DFT (PBEsol) gives a neutral Vac_Nb center in NbCoNiAl [F-43m] (32-atom cell, from the pure elements) a defect formation energy of 1.33 eV.
r2SCAN+D3(BJ) predicts that a neutral Vac_N center (next to 1 B) in Ga2BN3 [Imm2] (30-atom cell, from the pure elements) (remark: doubtful: it includes the strain energy of another functional's geometry) has a defect formation energy of 3.79 eV.
vdW-DF2 gives a neutral Cu vacancy (site 4 of 11) in Cu11Sb3 [Pm] (28-atom cell, Cu-rich) (remark: doubtful: it includes the strain energy of another functional's geometry) a defect formation energy of -0.67 eV.
r2SCAN+SOC gives a neutral Pb vacancy (site 1 of 4) in Mg3Pb4S3Se4 [R3m] (42-atom cell, from the pure elements) (remark: doubtful: it includes the strain energy of another functional's geometry) a defect formation energy of 1.62 eV.
HSE06 hybrid DFT predicts that a neutral Ta-on-Ti antisite in TiTaB3 [Cmcm] (50-atom cell, from the pure elements) (remark: doubtful: it includes the strain energy of another functional's geometry) has a defect formation energy of 0.78 eV.
HSE06 hybrid DFT predicts that a neutral Vac_Hf center (12-fold site) in Hf2Zr2O [P4/mmm] (40-atom cell, from the pure elements) (remark: doubtful: it includes the strain energy of another functional's geometry) has a defect formation energy of 2.89 eV.
HSE06 hybrid DFT predicts that a neutral Vac_Zn center (next to 4 Se) in ordered Cd0.5Zn0.5S0.25Se0.75 [P3m1] (32-atom cell, from the pure elements) (remark: doubtful: it includes the strain energy of another functional's geometry) has a defect formation energy of 4.54 eV.
r2SCAN meta-GGA predicts that a neutral Pd-on-Pt antisite (12-fold site) in Pt2PdAl [Fmmm] (32-atom cell, from the pure elements) has a defect formation energy of 0.15 eV.